DFT results

| crystal | symmetry | system | functional | remark | work function φ [eV] | expt. |
|---|---|---|---|---|---|---|
| CuSnO2 | P4mm | sheet, 3 layers | PBE+D3(BJ) | - | 5.12 | - |
| L12 Ni3Fe(1 1 1) | - | 6.1 Å film | LDA | - | 5.07 | - |
| tetragonal titanium tantalum niobium carbide TiTaNb2C4(1 1 0) | P4mm, #99 | 4.4 Å film | r2SCAN | - | 3.35 | - |
| hexagonal hafnium tungsten nitride HfWN2(11-20) | P-6m2, #187 | 5.8 Å film | LDA | - | 4.33 | - |
| iridarsenite (IrAs2) | P2_1/c, #14 | (0 0 1) surface, 5.7 Å film | PBEsol | - | 4.80 | - |
| WC-type NbN(11-20) | - | 4.4 Å film | PBEsol | - | 3.89 | NbN (phase not stated): work function 3.92 eV |
| trigonal intermetallic Pt2Ni(0001) | P-3m1, #164 | 6.5 Å film | PBEsol | - | 5.52 | - |
| orthorhombic silver palladium oxide Ag2PdO2(0 1 0) | Immm, #71 | 11.4 Å film | HSE03 | - | 5.27 | - |
| C40 TaSi2(0001) | - | 4.4 Å film | PBEsol | - | 4.43 | TaSi2 (P6222): work function 4.71 eV (298 K) |
| B2 MnPd | Pm-3m | (110) surface, 13.0 Å film | r2SCAN | not the ground state | 4.48 | - |
| monoclinic palladium nickel silicide PdNiSi2(0 0 1) | P2_1/m, #11 | 11.7 Å film | r2SCAN | - | 4.63 | - |
| RhO2 | P42/mnm | (100) surface, 8.9 Å film | PBE | - | 6.32 | - |
| monoclinic Tl2BiSbSe4(0 1 0) | C2/m, #12 | 6.3 Å film | LDA | - | 4.41 | - |
| monoclinic tantalum palladium sulfide Ta2PdS6 | C2/m, #12 | nanosheet, 2 layers | PBE | - | 5.45 | - |
| tetragonal hafnium titanium copper germanide HfTiCu2Ge2(1 0 0) | I4mm, #107 | 3.7 Å film | PBEsol | - | 4.22 | - |
| tetragonal sodium zinc antimonide NaZnSb(1 0 0) | P4/nmm, #129 | 11.0 Å film | PBEsol | - | 3.58 | - |